Calculated properties

* Ti2Si2O7 (C2/m), (001) surface, ending in Si over O, from the bulk band edges: r²SCAN+U electron affinity 3.2 eV
* smithsonite (zinc carbonate), point defect Znᵢ: r²SCAN with HSE06 band edges (remark: further charges may be stable) zero-phonon line (ZPL) for hole capture at q = +1 3.21 eV, structural relaxation energy after a defect of charge +1 captures a hole 1.49 eV, average vibrational quantum for hole capture by a center of charge +1 68 meV, Huang–Rhys factor S (lower bound, hole capture, q = +1) 21.9, classical barrier height E_b for nonradiative h⁺ capture at q = +1 0.49 eV, free-to-bound emission peak (radiative hole capture, initial q = +1) 1.72 eV
* Hf₈C₅N₃ (R3̄m), (101̄1) face, half a layer of Hf termination above C₂N₂: r2SCAN vacuum work function 3.7 eV
* zircon-type hafnium orthosilicate, F_O–Y_Hf complex: r2SCAN (remark: the host may rearrange around F_O–Y_Hf(-2)) transition level ε(0/2-) measured from the VBM 5.01 eV
* EuRhSi₃ (I4mm), (100) face, EuRhSi₃ termination above EuRhSi₃: r2SCAN μ_loc (topmost Eu atoms) 6.79 Bohr magnetons
* wakefieldite (yttrium orthovanadate), point defect Vac_V: r²SCAN with HSE06 band edges (remark: further charges may be stable) ZPL energy for electron capture by the +2 charge state 2.73 eV, E_rel (e⁻ capture at q = +2) 1.39 eV, vertical emission energy for radiative electron capture by the +2 state 1.35 eV, spectral width of the emission at room temperature (e⁻ capture, initial q = +2) 0.78 eV
* Hf2Ge (I4/mcm), (100) surface, ending in Hf over Ge: r2SCAN mean in-plane tensile surface stress 0.4 N/m
* ordered Cd₀.₅Zn₀.₅Te (P4̄m2), point defect Teᵢ: r²SCAN+rVV10 with HSE06 band edges number of unpaired spins in charge state +1 1, number of unpaired spins in charge state 0 0.00
* La₄Sn₂O (I4/mmm), (103) face, half a layer of La termination above La and Sn: r2SCAN vertical relaxation of surface lanthanum (negative towards the centre of the slab) -0.02 Å
* AgCuO2 (C2/m), Cu vacancy: HSE06 transition level ε(+/-) measured from the VBM 0.67 eV, transition level ε(+/-) measured down from the CBM 0.22 eV
* octalithium plumbate (R3̄), point defect V_Li, Wyckoff position 18f (0.02, 0.37, 0.88): HSE06 (remark: further charges may be stable) transition level ε(+/0) measured from the VBM 0.34 eV, transition level ε(+/0) measured down from the CBM 3.74 eV, transition level ε(0/-) measured from the VBM 0.60 eV, transition level ε(0/-) measured down from the CBM 3.48 eV
* gallium vanadate (Cmcm), point defect Oᵢ: HSE06 transition level ε(+/0) measured from the VBM 1.65 eV, transition level ε(+/0) measured down from the CBM 3.12 eV, transition level ε(0/2-) measured from the VBM 3.43 eV, transition level ε(0/2-) measured down from the CBM 1.33 eV
* SnB₂O₃F₂ (P31m), point defect F_O: HSE06 (remark: further charges may be stable) transition level ε(+/-) measured from the VBM 4.51 eV, transition level ε(+/-) measured down from the CBM 1.29 eV
* PbLa₂I₈ (C2/m): r²SCAN+rVV10 volume per atom 41 Å³/atom
* Co8RhS8 (Fm-3m): r2SCAN formation energy from the elements -0.5 eV per atom
* PbPt₂O₄ (P1̄), (001) face, half a layer of Pt termination above Pb: r2SCAN vertical relaxation of surface platinum (negative towards the centre of the slab) -0.17 Å
* B-type Sc2O3 (C2/m), (20-1) surface, ending in O over O and 2 Sc, from the bulk band edges: HSE06 ionization potential (IP) 8.0 eV
* beta-Sr2SiO4 (P21/c), C on O's site, site 4e at 0.35 0.23 0.82: HSE06 (remark: further charges may be stable) spectral width of the emission at room temperature (h⁺ capture, initial q = -1) 0.69 eV
* SrRuO3 (I4/mcm), (101) surface, ending in half a plane of SrO over O: r2SCAN surface formation energy 1.6 J m-2
* YFe₂Si₂ (I4/mmm), point defect V_Y⁰, Y-rich chemical potentials: r2SCAN E_f (unrelaxed) 4.79 eV, change in net magnetic moment -1.5 Bohr magnetons
* CaLa2MoO6 (P21/c), (10-1) surface, ending in O over O and O, from the bulk band edges: HSE06 electron affinity 1.9 eV
* plutonium hexaboride (Pm3̄m), (110) face, half a layer of PuB₂ termination above 2 B: r2SCAN surface formation energy 2.0 J m-2
* BaZn2(AsO4)2 (P21/c): r²SCAN with HSE06 band edges (remark: only lower bounds) p-type pinning level above the valence band edge 1.49 eV, n-type pinning energy below the conduction band minimum 0.58 eV
* LaIr2GaSi (P4/nmm), (100) surface, ending in LaIr2GaSi over LaIr2GaSi: r2SCAN vacuum work function 3.8 eV